Simulation summary

Li3LaCSe (P3m1), (11-20)-oriented surface, 4.0 Å thin film by AM05 -> E_vac − E_CBM 1.8 eV
PtS2, freestanding sheet by DFT (r2SCAN) -> E_vac − E_CBM 4.6 eV
InN, (10-10) surface slab, roughly 12 Å in thickness, outermost In sites occupied by Sc by DFT (PBEsol) -> E_vac − E_CBM 2.9 eV
LiGaSe2, (11-20) surface slab, thickness ≈ 8 Å, indices referred to the ordered cell, S substituted for the outermost Se by DFT (PBEsol) -> E_vac − E_CBM 4.4 eV
ordered Mg0.5Zn0.5O (P3m1), (11-20)-oriented surface, 6.5 Å thin film by DFT (r2SCAN) -> E_vac − E_CBM 3.3 eV
ordered CdS0.5Se0.5 (P3m1), (11-20)-oriented surface, 6.3 Å thin film by DFT (PBEsol) -> E_vac − E_CBM 4.1 eV
Mg2Ge, (111) surface slab, film thickness ~11 Å by DFT (PBEsol) -> E_vac − E_CBM 2.9 eV
B4N3P (R-3m), freestanding sheet, 1L by r2SCAN+D3(BJ) (remark: doubtful) -> E_vac − E_CBM 2.4 eV
InP, (110) surface slab, film thickness ~8 Å by DFT (PBEsol) -> E_vac − E_CBM 4.0 eV
ordered GaP0.4As0.6 (Cm), (010)-oriented surface, 3.9 Å thin film by DFT (PBEsol) -> E_vac − E_CBM 3.7 eV
BiInSe3 (R3m), freestanding sheet, number of layers: 2 by RPBE+D3(BJ) (remark: doubtful) -> E_vac − E_CBM 4.4 eV
KInS2 (I-42d), (110)-oriented surface, 5.1 Å thin film by DFT (PBE) -> E_vac − E_CBM 2.4 eV
zinc-blende CdTe (F-43m), (110) surface, 4.7 Å film by HSE06@PBE -> E_vac − E_CBM 3.2 eV; vs measured: CdTe (F-43m): electron affinity = 4.5 eV (300 K)
In2ScAlN4 (Cm), (010) surface, 6.9 Å film by HSEsol -> E_vac − E_CBM 3.4 eV
ordered GeTe0.25Se0.75, freestanding sheet by DFT (PBE) -> E_vac − E_CBM 3.4 eV
polar orthorhombic ZrO2, (100)-oriented surface, 8.0 Å thin film by DFT-LDA (remark: doubtful) -> E_vac − E_CBM 4.2 eV; vs measured: ZrO2 (phase not stated): electron affinity = 2.07 eV